MnAl2O4 spinel (space group Fd-3m), Ag substituting for Mn, 1 in 8 by r²SCAN+rVV10 (remark: doubtful: the moment doesn't fit the electron count, so bands are partly filled on this k-mesh) => total magnetic moment per cell 5.2 μB, largest on-site spin moment 3.899 μB
Hf3Ge2 (hafnium germanide) (space group P4/mbm, tetragonal), (100) slab, film 14.2 angstroms in thickness by DFT-LDA => WF 4.2 eV
Ga6P3Sb2As (space group C2), (100) surface, 12.3 Å film by r2SCAN meta-GGA => mean NN distance 2.411 Å, vertical distance between the film's topmost and bottommost nuclei 10.93 Å, minimum interatomic distance 2.326 Å
Pb5S2Se3 (space group C2/m) by DFT (PBE) => cell volume per atom 29 A^3/atom